DFT results

1. Mg2CdZnTe4 [R3m], neutral Te-on-Cd antisite, 32-atom cell: HSE06 hybrid DFT mean outward displacement of first-shell atoms from the defect site 0.138 Å, maximum host-atom displacement 0.333 Å
2. AlNb2Ru4Ti [R-3m], neutral antisite Ti on the Nb sublattice, 32 atoms/cell: r2SCAN meta-GGA mean outward displacement of first-shell atoms from the defect site -0.011 Å, maximum host-atom displacement 0.024 Å
3. Al3As4Ga4P3 [Cm], neutral antisite As on the Al sublattice (next to 1 As and 3 P), 28 atoms/cell: HSE06 hybrid DFT mean outward displacement of first-shell atoms from the defect site 0.129 Å, maximum host-atom displacement 0.147 Å
4. double perovskite Ba2IrLuO6, neutral Ba monovacancy, 30 atoms/cell: r2SCAN meta-GGA mean outward displacement of first-shell atoms from the defect site 0.059 Å, maximum host-atom displacement 0.107 Å
5. Hf2S5Te3Zr2 [P1], neutral antisite Te on the S sublattice (site 4 of 5), 24 atoms/cell: r2SCAN+D3(BJ) mean outward displacement of first-shell atoms from the defect site 0.089 Å, maximum host-atom displacement 0.116 Å
6. Cu2LaLuO2Se2 [P4mm], neutral La monovacancy, 32 atoms/cell: r2SCAN meta-GGA mean outward displacement of first-shell atoms from the defect site 0.140 Å, maximum host-atom displacement 0.140 Å
7. Cd7SSe2Te4 [Cm], neutral Cd monovacancy (site 4 of 7), 28 atoms/cell: r2SCAN meta-GGA mean outward displacement of first-shell atoms from the defect site -0.087 Å, maximum host-atom displacement 0.224 Å
8. SiP2O7 (silicon pyrophosphate) [P2_1/c], neutral O monovacancy (site 2 of 4), 40 atoms/cell: HSE06 hybrid DFT (remark: doubtful: the result may have an error that comes from the set-up or the analysis) mean outward displacement of first-shell atoms from the defect site -0.218 Å
9. Ir4Mo5Pt2W [Pmm2], neutral antisite Pt on the Mo sublattice (site 3 of 5), 48 atoms/cell: r2SCAN meta-GGA mean outward displacement of first-shell atoms from the defect site 0.002 Å, maximum host-atom displacement 0.034 Å
10. YPd4P2 [P42/mnm], neutral Pd-on-P antisite, 28-atom cell: r2SCAN meta-GGA mean outward displacement of first-shell atoms from the defect site 0.196 Å, maximum host-atom displacement 0.289 Å
11. Mo2S2SeTe [P3m1], neutral Se-on-Mo antisite (next to 3 S and 3 Te), 24-atom cell: r2SCAN+D3(BJ) mean outward displacement of first-shell atoms from the defect site 0.149 Å, maximum host-atom displacement 0.205 Å
12. BaZnIn3 [I4mm], neutral In-on-Ba antisite, 25-atom cell: r2SCAN meta-GGA mean outward displacement of first-shell atoms from the defect site -0.025 Å, maximum host-atom displacement 0.092 Å
13. Ge4Si3 [Cm], neutral Si monovacancy (site 4 of 6), 42 atoms/cell: r2SCAN meta-GGA (remark: doubtful: a label or description may not fit the structure that was computed) mean outward displacement of first-shell atoms from the defect site -0.570 Å, maximum host-atom displacement 2.060 Å
14. ordered Ga0.5Al0.5As [P3m1], neutral Al monovacancy (site 3 of 3), 36 atoms/cell: r2SCAN meta-GGA mean outward displacement of first-shell atoms from the defect site -0.177 Å, maximum host-atom displacement 0.193 Å
15. Al3Ir2La [P6/mmm], neutral antisite Al on the Ir sublattice, 36 atoms/cell: r2SCAN meta-GGA mean outward displacement of first-shell atoms from the defect site 0.104 Å, maximum host-atom displacement 0.264 Å
16. CNi6Zn2 [Fm-3m], neutral Zn monovacancy, 36 atoms/cell: r2SCAN meta-GGA mean outward displacement of first-shell atoms from the defect site -0.012 Å, maximum host-atom displacement 0.048 Å
17. Al2InN6Sc3 [P-3m1], neutral antisite Al on the Sc sublattice (site 2 of 2), 48 atoms/cell: r2SCAN meta-GGA mean outward displacement of first-shell atoms from the defect site -0.089 Å, maximum host-atom displacement 0.089 Å
18. Mg3Pb4Se7 [C2/m], neutral Mg monovacancy (site 1 of 2), 42 atoms/cell: r2SCAN meta-GGA mean outward displacement of first-shell atoms from the defect site 0.213 Å, maximum host-atom displacement 0.258 Å
19. Ge5NiPt4Ti5 [Cm], neutral Ti monovacancy (site 1 of 5), 45 atoms/cell: r2SCAN meta-GGA mean outward displacement of first-shell atoms from the defect site -0.055 Å, maximum host-atom displacement 0.064 Å
20. In6P5As [Pmm2], neutral P vacancy (site 3 of 3), 24-atom cell: r2SCAN meta-GGA mean outward displacement of first-shell atoms from the defect site -0.176 Å, maximum host-atom displacement 0.658 Å
21. H2SSeY2 [P-3m1], neutral Se monovacancy, 24 atoms/cell: r2SCAN meta-GGA mean outward displacement of first-shell atoms from the defect site -0.042 Å, maximum host-atom displacement 0.091 Å
22. GaTi2 [I4/mmm], neutral Ga monovacancy, 27 atoms/cell: r2SCAN meta-GGA mean outward displacement of first-shell atoms from the defect site -0.096 Å, maximum host-atom displacement 0.234 Å
23. AlGa2 [P4/mmm], neutral antisite Ga on the Al sublattice, 54 atoms/cell: r2SCAN meta-GGA mean outward displacement of first-shell atoms from the defect site 0.024 Å, maximum host-atom displacement 0.034 Å
24. Ge3Sb2Se2Te4 [Cm], neutral Ge monovacancy (site 1 of 3), 33 atoms/cell: r2SCAN+rVV10 mean outward displacement of first-shell atoms from the defect site -0.027 Å, maximum host-atom displacement 0.143 Å